Computed values

OH adsorbed on Rh(100)
functional: optB88-vdW//rev-vdW-DF2
remark: the same calculation in rev-vdW-DF2 missed its lab check
formation energy (against H2O(g) and H2(g)): -0.36 eV

CH2* on Si-terminated TaSi2(10-12) precovered by CH3* at 7.9 nm⁻², supercell area of 1.53 nm²
functional: r²SCAN+rVV10//rev-vdW-DF2
remark: the same calculation in rev-vdW-DF2 missed its lab check on clean surfaces; the surface itself rearranges; an adsorbed state may be short-lived; the layer has a lower arrangement that the search missed
formation energy (against CH4(g) and H2(g)): 0.73 eV
change in adsorption energy from the clean surface (positive if weaker): 0.16 eV

CH3CH2CH2CH on the Co/Si-terminated (110) surface of CoSi2
functional: r²SCAN+rVV10//rev-vdW-DF2
remark: the same calculation in rev-vdW-DF2 missed its lab check
formation energy (against CH4(g) and H2(g)): 2.27 eV

Ru(PF3)4 adsorbed on Al/Ru-terminated RuAl(110)
functional: RPBE//rev-vdW-DF2
remark: the same calculation in rev-vdW-DF2 missed its lab check; some starts fell apart, so it may be short-lived
formation energy (against Ru(s), HF(g), PH3(g) and H2(g)): -6.02 eV

oxygen vacancy near the HfO2/GaN(0001) interface, Ga-face (0001) GaN/a-HfO2 interface 1, site 3.7 Å into the HfO2, bonded to 3 Hf, EF = E_VBM of GaN, μ from O2 molecules
functional: r2SCAN meta-GGA
remark: one site in one model; not converged with the cell's size; not checked against measurements
formation energy (charge +1): 3.51 eV

CCCH2CH2CHO adsorbed on the Ir(100) surface
functional: optB88-vdW//rev-vdW-DF2
remark: the same calculation in rev-vdW-DF2 missed its lab check
formation energy (against CH4(g), H2O(g) and H2(g)): 4.14 eV

SiCl2N(CH3)2 adsorbate on Mo5Si3(110), Si-terminated
functional: RPBE//rev-vdW-DF2
remark: the same calculation in rev-vdW-DF2 missed its lab check
formation energy (against CH4(g), NH3(g), SiH4(g), HCl(g) and H2(g)): 0.52 eV

Hf(CH3)(NH2)Cp2 adsorbed on Hf/N-terminated HfN(100)
functional: optB88-vdW//rev-vdW-DF2
remark: the same calculation in rev-vdW-DF2 missed its lab check
formation energy (against Hf(s), CH4(g), NH3(g) and H2(g)): 7.18 eV

SiH3SiHSiH3 adsorbed on Ni/Si-terminated NiSi(111) precovered with 1.9 dmap per nm², 1.54 nm² cell, dmap: 1-dimethylamino-2-propoxide
functional: RPBE//rev-vdW-DF2
remark: the same calculation in rev-vdW-DF2 missed its lab check on clean surfaces; the layer has a lower arrangement that the search missed
formation energy (against SiH4(g) and H2(g)): 0.22 eV

atomic N adsorbed on Si-terminated NbSi2(10-12) precovered with 3.9 Cl per nm², 1.53 nm² cell
functional: RPBE//rev-vdW-DF2
remark: the same calculation in rev-vdW-DF2 missed its lab check on clean surfaces
formation energy (against NH3(g) and H2(g)): -0.10 eV

NH2 adsorbed on Al/Co-terminated CoAl(110) precovered with 6.6 AlCl per nm², 0.91 nm² cell
functional: RPBE//rev-vdW-DF2
remark: the same calculation in rev-vdW-DF2 missed its lab check on clean surfaces
formation energy (against NH3(g) and H2(g)): 0.22 eV
change in adsorption energy from the clean surface (positive if weaker): 0.34 eV

SiCl/Si-terminated Mo3Si(110) with an O precoverage of 11.8 nm⁻², supercell area of 1.35 nm²
functional: rev-vdW-DF2
remark: this method missed its lab check on clean surfaces; the surface itself rearranges; the layer rearranges into a higher form than its reference, and a lower one may exist; an adsorbed state may be short-lived; the layer has a lower arrangement that the search missed
formation energy (against SiH4(g), HCl(g) and H2(g)): -0.69 eV